DFT results

When Sn substituting for Al in Y3AlN (Pm-3m) (1 in 8) is calculated with r2SCAN+SOC, the ΔE_sub is -0.87 eV.
We ran DFT-r2SCAN on the RhCo(11-20) surface (P-3m1) (thickness t = 7.8 Å) and found that its average nearest-neighbor distance is 2.438 Å, its slab thickness between the outermost nuclei is 6.561 Å and its smallest interatomic separation is 2.294 Å.